DFT results

LiBiHf2O6 (C2/m, #12) (+0.8% (001) biaxial strain) was studied in GGA-PBE, where its volume per atom equals 15.6 Å^3/atom.
ScAlBN3 (P3m1) was studied in PET-OMat-S (machine-learned potential), where its min. optical phonon freq. at Γ (imag. as negative) equals -39.45 1/cm.